Computed values

With r2SCAN, we obtain for an In atom (bonded to 5 O; to 6 O without the defect; 2.47 Å from the defect) at an O vacancy (charge +2; the missing O was bonded to 2 In and 1 Ga; nearest metals In at 2.5 Å, Ga at 3.0 Å, In at 3.0 Å, Zn at 3.1 Å and In at 3.3 Å) in low-density non-crystalline InGaZnO₄ (mass density 5.53 g/cm³) (remark: such values missed their lab check, which had only other elements; a learned potential made the glass) a quadrupole coupling C_Q of ¹¹⁵In of 247 MHz and a field-gradient asymmetry η of 0.23.